First-principles data

r2SCAN+rVV10 predicts that the band of the antisymmetric deformation of CH3 bonded to Si (6 modes per cell) at the reacting site after the step O-H* + SiMe3(NMe2) → O-SiMe3* + HNMe2 on hydroxylated wurtzite ZnO(0001), with 5.6 bridging OH per nm² (1.1 nm² cell) (remark: such values missed their lab check in r2SCAN+rVV10; the slab has an unscreened polarization field; the product may have lower forms) has a harmonic wavenumber of the band's lowest mode of 1432 cm-1 and a harmonic wavenumber of the band's highest mode of 1463 cm-1.
r2SCAN+rVV10 predicts that the band of the antisymmetric deformation of CH3 bonded to Si (6 modes per cell) at the reacting site after the step O-H* + SiMe3(NMe2) → O-SiMe3* + HNMe2 on germanium (100)-(2×1) surface with one OH group and one hydrogen atom per dimer and the groups lined up on one side of the row (1.3 nm² cell) (remark: the product may have lower forms) has a harmonic wavenumber of the band's lowest mode of 1418 cm-1 and a harmonic wavenumber of the band's highest mode of 1450 cm-1.